{"compound": "In2O3 (amorphous)", "system": "O atom (bonded to 3 In; 3.79 Å from the defect) at an O vacancy holding one H (charge +1; as H on metal; the missing O was bonded to 4 In; nearest metals In at 2.2 Å, In at 2.3 Å, In at 2.3 Å, In at 2.6 Å and In at 3.9 Å)", "method": "r2SCAN", "remark": "such values missed their lab check; a learned potential made the glass", "C_Q (e²qQ/h) of ¹⁷O [MHz]": 5.19, "asymmetry parameter η of the electric field gradient tensor": 0.57}
{"compound": "a-InGaZnO (In:Ga:Zn = 2:3:1)", "system": "O atom (bonded to 2 In and 2 Zn at 1.95 to 2.21 Å), quenched sample no. 3, free of defects", "method": "LAK on r2SCAN geometries", "remark": "such values missed their lab check; a learned potential made the glass; the sign means little, as η is near 1", "C_Q (e²qQ/h) of ¹⁷O [MHz]": -1.86}
{"compound": "amorphous In-Ga-Zn oxide (In:Ga:Zn = 3:2:1)", "system": "O atom (bonded to 1 Ga and 3 Zn at 1.85 to 2.20 Å), defect-free, quenched sample 6", "method": "r2SCAN with semicore states", "remark": "such values missed their lab check; a learned potential made the glass; the sign means little, as η is near 1", "C_Q (e²qQ/h) of ¹⁷O [MHz]": -3.20}
{"compound": "a-InGaZnO (In:Ga:Zn = 5:1:3)", "system": "O atom (bonded to 4 In; 2.56 Å from the defect) at an O vacancy holding one H (charge -1; as H on metal; the missing O was bonded to 3 In and 1 Zn; nearest metals In at 1.6 Å, In at 2.0 Å, Zn at 2.1 Å, In at 2.7 Å and In at 3.4 Å)", "method": "LAK on r2SCAN geometries", "remark": "such values missed their lab check; a learned potential made the glass; it may ionize in a larger cell; metals trap two of the electrons, and in HSE06 such forms are almost never as stable as charge +1", "C_Q (e²qQ/h) of ¹⁷O [MHz]": -0.62}
{"compound": "amorphous In-Ga mixed oxide with a molar In-to-Ga ratio of 1:5", "system": "O atom (bonded to 1 In and 2 Ga at 1.83 to 2.18 Å), quenched sample no. 3, free of defects", "method": "r2SCAN with semicore states", "remark": "such values missed their lab check; a learned potential made the glass", "C_Q (e²qQ/h) of ¹⁷O [MHz]": 5.94}
{"compound": "amorphous In-Zn mixed oxide with a molar In-to-Zn ratio of 1:5", "system": "O atom (bonded to 1 In and 4 Zn; 3.58 Å from the defect) at an O vacancy (charge +2; the missing O was bonded to 2 In and 2 Zn; nearest metals In at 2.4 Å, In at 2.5 Å, Zn at 2.6 Å, Zn at 2.6 Å and Zn at 3.4 Å)", "method": "r2SCAN", "remark": "such values missed their lab check; a learned potential made the glass", "C_Q (e²qQ/h) of ¹⁷O [MHz]": 2.99, "asymmetry parameter η of the electric field gradient tensor": 0.72}
{"compound": "a-InGaZnO (In:Ga:Zn = 1:4:1)", "system": "O atom (bonded to 1 Ga and 2 Zn; 3.41 Å from the defect) at an O vacancy (charge 0; the missing O was bonded to 3 Ga; nearest metals Ga at 1.2 Å, Ga at 1.7 Å, Ga at 3.0 Å, Zn at 3.1 Å and Ga at 3.5 Å)", "method": "HSE06 on r2SCAN geometries", "remark": "such values missed their lab check; a learned potential made the glass", "C_Q (e²qQ/h) of ¹⁷O [MHz]": -3.42}
{"compound": "a-InGaZnO (In:Ga:Zn = 1:2:1)", "system": "O atom (bonded to 1 In and 2 Ga at 1.84 to 2.26 Å), quenched sample no. 5, free of defects", "method": "r2SCAN with semicore states", "remark": "such values missed their lab check; a learned potential made the glass", "C_Q (e²qQ/h) of ¹⁷O [MHz]": 6.05}
{"compound": "amorphous Ga2O3", "system": "O atom (bonded to 3 Ga; 3.63 Å from the defect) at an O vacancy (charge 0; the missing O was bonded to 3 Ga; nearest metals Ga at 1.7 Å, Ga at 1.7 Å, Ga at 2.1 Å, Ga at 3.1 Å and Ga at 3.2 Å)", "method": "LAK on r2SCAN geometries", "remark": "such values missed their lab check; a learned potential made the glass", "C_Q (e²qQ/h) of ¹⁷O [MHz]": 4.74}
{"compound": "amorphous In-Zn mixed oxide with a molar In-to-Zn ratio of 2:1", "system": "O atom (bonded to 1 In and 3 Zn; 3.54 Å from the defect) at interstitial H (charge +1; as a hydroxyl; nearest metals In at 2.6 Å, Zn at 2.6 Å, In at 2.7 Å, In at 2.7 Å and In at 3.0 Å)", "method": "LAK on r2SCAN geometries", "remark": "such values missed their lab check; a learned potential made the glass; includes a lasting rearrangement of the glass", "C_Q (e²qQ/h) of ¹⁷O [MHz]": -1.33}
{"compound": "amorphous Ga-Zn mixed oxide with a molar Ga-to-Zn ratio of 2:1", "system": "O atom (bonded to 2 Ga and 2 Zn; to 1 Ga and 2 Zn without the defect; 3.29 Å from the defect) at an O vacancy holding one H (charge -1; as H on metal; the missing O was bonded to 3 Ga; nearest metals Ga at 1.2 Å, Ga at 1.8 Å, Ga at 2.8 Å, Ga at 2.9 Å and Zn at 3.5 Å)", "method": "HSE06 on r2SCAN geometries", "remark": "such values missed their lab check; a learned potential made the glass; metals trap two of the electrons; the sign means little, as η is near 1", "C_Q (e²qQ/h) of ¹⁷O [MHz]": 1.92}
{"compound": "amorphous In-Ga mixed oxide with a molar In-to-Ga ratio of 2:1", "system": "O atom (bonded to 2 In and 1 Ga; 3.06 Å from the defect) at an O vacancy (charge 0; the missing O was bonded to 2 In and 1 Ga; nearest metals In at 1.6 Å, Ga at 1.7 Å, In at 2.6 Å, In at 3.3 Å and In at 3.6 Å)", "method": "LAK on r2SCAN geometries", "remark": "such values missed their lab check; a learned potential made the glass", "C_Q (e²qQ/h) of ¹⁷O [MHz]": 4.40}
{"compound": "a-InGaZnO (In:Ga:Zn = 4:1:1)", "system": "O atom (bonded to 3 In and 1 Zn; 3.73 Å from the defect) at interstitial H (charge +1; as a hydroxyl; nearest metals Ga at 2.6 Å, In at 2.6 Å, In at 2.8 Å, In at 3.0 Å and In at 3.3 Å)", "method": "r2SCAN", "remark": "such values missed their lab check; a learned potential made the glass; the structure isn't a minimum in HSE06; includes a lasting rearrangement of the glass", "C_Q (e²qQ/h) of ¹⁷O [MHz]": -2.55, "asymmetry parameter η of the electric field gradient tensor": 0.34}
{"compound": "amorphous In-Ga-Zn oxide (In:Ga:Zn = 5:1:6)", "system": "O atom (bonded to 2 In, 1 Ga and 1 Zn at 1.94 to 2.22 Å), defect-free, quenched sample 5", "method": "r2SCAN with semicore states", "remark": "such values missed their lab check; a learned potential made the glass", "C_Q (e²qQ/h) of ¹⁷O [MHz]": 2.72}
{"compound": "amorphous Ga-Zn mixed oxide with a molar Ga-to-Zn ratio of 1:2", "system": "O atom (bonded to 1 Ga and 3 Zn; 2.93 Å from the defect) at an O vacancy holding one H (charge +1; as H on metal; the missing O was bonded to 2 Ga and 1 Zn; nearest metals Ga at 2.1 Å, Zn at 2.3 Å, Ga at 2.4 Å, Ga at 3.0 Å and Zn at 3.2 Å)", "method": "HSE06 on r2SCAN geometries", "remark": "such values missed their lab check; a learned potential made the glass; includes a lasting rearrangement of the glass", "C_Q (e²qQ/h) of ¹⁷O [MHz]": -3.12}
{"compound": "amorphous In-Ga-Zn oxide (In:Ga:Zn = 1:3:6)", "system": "O atom (bonded to 1 Ga and 3 Zn; 3.81 Å from the defect) at an O vacancy with one H 3.6 Å away (charge -1; as H on metal; the missing O was bonded to 4 Zn; the metals nearest to the vacant site are Zn at 1.6 Å, In at 1.6 Å, Zn at 1.9 Å, Zn at 3.3 Å and Zn at 3.5 Å)", "method": "LAK on r2SCAN geometries", "remark": "such values missed their lab check; a learned potential made the glass; metals trap two of the electrons, and in HSE06 such forms are almost never as stable as charge +1", "C_Q (e²qQ/h) of ¹⁷O [MHz]": 3.00}
{"compound": "amorphous In-Zn mixed oxide with a molar In-to-Zn ratio of 1:2", "system": "O atom (bonded to 2 In and 2 Zn; 3.29 Å from the defect) at interstitial H (charge -1; as H on metal; nearest metals Zn at 1.6 Å, Zn at 1.7 Å, Zn at 3.2 Å, Zn at 3.2 Å and Zn at 3.2 Å)", "method": "r2SCAN", "remark": "such values missed their lab check; a learned potential made the glass; usually not the lowest form at this charge", "C_Q (e²qQ/h) of ¹⁷O [MHz]": 4.60, "asymmetry parameter η of the electric field gradient tensor": 0.21}
{"compound": "amorphous In-Zn oxide (In:Zn = 5:1)", "system": "O atom (bonded to 4 In; 2.99 Å from the defect) at interstitial H (charge +1; as a hydroxyl; nearest metals In at 2.6 Å, In at 2.8 Å, In at 2.9 Å, In at 2.9 Å and In at 3.1 Å)", "method": "LAK on r2SCAN geometries", "remark": "such values missed their lab check; a learned potential made the glass", "C_Q (e²qQ/h) of ¹⁷O [MHz]": 3.04}
{"compound": "a-InGaZnO (In:Ga:Zn = 3:1:2)", "system": "O atom (bonded to 2 In, 1 Ga and 1 Zn; 3.40 Å from the defect) at an O vacancy holding two H (charge +2; as one H on metal and a hydroxyl; the missing O was bonded to 4 In; nearest metals In at 2.1 Å, In at 2.3 Å, In at 2.3 Å, In at 2.6 Å and Ga at 3.5 Å)", "method": "LAK on r2SCAN geometries", "remark": "such values missed their lab check; a learned potential made the glass", "C_Q (e²qQ/h) of ¹⁷O [MHz]": 1.13}
{"compound": "a-InGaZnO (In:Ga:Zn = 1:1:4)", "system": "O atom (bonded to 1 Ga and 2 Zn; 2.82 Å from the defect) at interstitial H (charge +1; as a hydroxyl; nearest metals Zn at 2.4 Å, Zn at 2.4 Å, Zn at 2.4 Å, Zn at 2.6 Å and In at 2.7 Å)", "method": "HSE06 on r2SCAN geometries", "remark": "such values missed their lab check; a learned potential made the glass; includes a lasting rearrangement of the glass", "C_Q (e²qQ/h) of ¹⁷O [MHz]": 4.96}
{"compound": "a-InGaZnO (In:Ga:Zn = 2:1:3)", "system": "O atom (bonded to 2 In and 2 Zn at 2.00 to 2.14 Å), quenched sample no. 7, free of defects", "method": "LAK on r2SCAN geometries", "remark": "such values missed their lab check; a learned potential made the glass; the sign means little, as η is near 1", "C_Q (e²qQ/h) of ¹⁷O [MHz]": -2.79}
{"compound": "amorphous In-Zn mixed oxide with a molar In-to-Zn ratio of 1:3", "system": "O atom (of a hydroxyl; neighbours Zn at 2.02 Å (which has 4 O), Zn at 2.06 Å (4 O), In at 2.20 Å (5 O); H at 0.990 Å; 0.99 Å from the defect) at interstitial H (charge +1; as a hydroxyl; nearest metals Zn at 2.4 Å, Zn at 2.4 Å, Zn at 2.6 Å, Zn at 2.6 Å and In at 2.6 Å)", "method": "LAK on r2SCAN geometries", "remark": "such values missed their lab check; a learned potential made the glass", "C_Q (e²qQ/h) of ¹⁷O [MHz]": -5.19, "asymmetry parameter η of the electric field gradient tensor": 0.71}
{"compound": "amorphous Ga-Zn oxide (Ga:Zn = 5:1)", "system": "O atom (bonded to 3 Ga; 2.49 Å from the defect) at an O vacancy with one H 4.0 Å away (charge +1; as H on metal; the missing O was bonded to 3 Ga; the metals nearest to the vacant site are Ga at 1.7 Å, Ga at 2.1 Å, Ga at 2.4 Å, Ga at 3.0 Å and Ga at 3.4 Å)", "method": "LAK on r2SCAN geometries", "remark": "such values missed their lab check; a learned potential made the glass; includes a lasting rearrangement of the glass", "C_Q (e²qQ/h) of ¹⁷O [MHz]": 3.42}
{"compound": "low-density a-InGaZnO4 (ρ = 5.24 g/cm³)", "system": "O atom (bonded to 2 Ga and 2 Zn; 2.49 Å from the defect) at an O vacancy (charge 0; the missing O was bonded to 2 Ga and 1 Zn; nearest metals Ga at 1.3 Å, Ga at 1.5 Å, Zn at 3.1 Å, Ga at 3.9 Å and In at 3.9 Å)", "method": "LAK on r2SCAN geometries", "remark": "such values missed their lab check; a learned potential made the glass", "C_Q (e²qQ/h) of ¹⁷O [MHz]": -2.72}
{"compound": "amorphous In-Ga mixed oxide with a molar In-to-Ga ratio of 1:1", "system": "O atom (bonded to 3 In; 2.95 Å from the defect) at interstitial H (charge -1; as H on metal; nearest metals Ga at 1.8 Å, In at 1.9 Å, In at 3.0 Å, In at 3.6 Å and In at 3.7 Å)", "method": "r2SCAN", "remark": "such values missed their lab check; a learned potential made the glass; usually not the lowest form at this charge; includes a lasting rearrangement of the glass", "C_Q (e²qQ/h) of ¹⁷O [MHz]": -3.91, "asymmetry parameter η of the electric field gradient tensor": 0.86}
{"compound": "a-InGaZnO (In:Ga:Zn = 1:3:2)", "system": "O atom (bonded to 1 In, 1 Ga and 2 Zn; 2.97 Å from the defect) at interstitial H (charge +1; as a hydroxyl; nearest metals Zn at 2.3 Å, In at 2.6 Å, Ga at 2.8 Å, Zn at 2.9 Å and Ga at 2.9 Å)", "method": "r2SCAN", "remark": "such values missed their lab check; a learned potential made the glass; includes a lasting rearrangement of the glass", "C_Q (e²qQ/h) of ¹⁷O [MHz]": 3.11, "asymmetry parameter η of the electric field gradient tensor": 0.83}
{"compound": "a-InGaZnO (In:Ga:Zn = 3:1:1)", "system": "O atom (bonded to 3 In and 1 Zn; 2.97 Å from the defect) at an O vacancy holding two H (charge +2; as one H on metal and a hydroxyl; the missing O was bonded to 2 In and 1 Ga; nearest metals Ga at 1.7 Å, In at 2.3 Å, In at 2.9 Å, In at 3.3 Å and Zn at 3.4 Å)", "method": "r2SCAN", "remark": "such values missed their lab check; a learned potential made the glass; includes a lasting rearrangement of the glass", "C_Q (e²qQ/h) of ¹⁷O [MHz]": -4.13, "asymmetry parameter η of the electric field gradient tensor": 0.73}
{"compound": "amorphous In-Ga mixed oxide with a molar In-to-Ga ratio of 1:2", "system": "O atom (bonded to 1 In and 2 Ga; 2.67 Å from the defect) at an O vacancy with one H 2.3 Å away (charge -1; as H on metal; the missing O was bonded to 1 In and 3 Ga; the metals nearest to the vacant site are Ga at 1.6 Å, Ga at 1.7 Å, Ga at 2.3 Å, In at 2.7 Å and Ga at 3.3 Å)", "method": "HSE06 on r2SCAN geometries", "remark": "such values missed their lab check; a learned potential made the glass; metals trap two of the electrons, and in HSE06 such forms are almost never as stable as charge +1; the sign means little, as η is near 1", "C_Q (e²qQ/h) of ¹⁷O [MHz]": -5.01}
{"compound": "a-InGaZnO (In:Ga:Zn = 1:1:2)", "system": "O atom (bonded to 1 Ga and 3 Zn; 3.78 Å from the defect) at interstitial H (charge -1; as a hydroxyl; nearest metals Zn at 2.5 Å, Zn at 2.5 Å, Zn at 2.7 Å, Ga at 2.8 Å and In at 3.1 Å)", "method": "LAK on r2SCAN geometries", "remark": "such values missed their lab check; a learned potential made the glass; it may ionize in a larger cell; metals trap two of the electrons, and in HSE06 such forms are almost never as stable as charge +1; includes a lasting rearrangement of the glass", "C_Q (e²qQ/h) of ¹⁷O [MHz]": -3.18}
{"compound": "a-InGaZnO (In:Ga:Zn = 10:1:1)", "system": "O atom (bonded to 3 In; 2.86 Å from the defect) at interstitial H (charge -1; as H on metal; nearest metals Zn at 1.9 Å, Ga at 2.0 Å, In at 2.1 Å, In at 3.1 Å and In at 3.1 Å)", "method": "LAK on r2SCAN geometries", "remark": "such values missed their lab check; a learned potential made the glass; usually not the lowest form at this charge", "C_Q (e²qQ/h) of ¹⁷O [MHz]": 5.00}